Simulation summary

Q: What does PET-OMat-S (machine-learned potential) give for Rh substituting for Zr in AlB2-type ZrB2 [P6/mmm] (1 in 8)?
A: The energy of substitution is 3.88 eV.

Q: What does r2SCAN+SOC give for niobium replacing hafnium ($\mathrm{Nb_{Hf}}$) (site 2 of 2) in WZr$_{2}$Hf$_{2}$C$_{5}$ [R3m, rhombohedral] (1 in 6) (remark: doubtful: it includes the strain energy of another functional's geometry)?
A: The energy of substitution is 0.59 eV.

Task: estimate the BEEF-vdW result for manganese replacing silver ($\mathrm{Mn_{Ag}}$) in AgNa$_{2}$SbCl$_{6}$ [R3, rhombohedral] (1 in 4) (remark: doubtful: it includes the strain energy of another functional's geometry).
Answer: energy of substitution 0.23 eV

Task: estimate the PBEsol result for phosphorus replacing oxygen ($\mathrm{P_{O}}$) in melanothallite (Cu$_{2}$OCl$_{2}$) (1 in 6).
Answer: energy of substitution 1.41 eV

Q: What does HSE06 give for zirconium replacing niobium ($\mathrm{Zr_{Nb}}$) (12-fold site) in Nb$_{5}$Se$_{4}$ [I4/m, tetragonal] (1 in 15)?
A: The energy of substitution is -0.20 eV.

Task: estimate the optB88-vdW result for Pb substituting for Mg in Mg3Ru3Ga2B [P31m] (1 in 9) (remark: doubtful: it includes the strain energy of another functional's geometry).
Answer: energy of substitution 1.92 eV

Task: estimate the LDA result for lead replacing molybdenum ($\mathrm{Pb_{Mo}}$) in Mo$_{2}$Ta$_{3}$ [I4/mmm, tetragonal] (1 in 10) (remark: doubtful: it includes the strain energy of another functional's geometry).
Answer: energy of substitution 1.88 eV

Q: What does LDA give for manganese replacing copper ($\mathrm{Mn_{Cu}}$) in tetra-auricupride (CuAu) (1 in 16) (remark: doubtful: it includes the strain energy of another functional's geometry)?
A: The energy of substitution is 0.57 eV.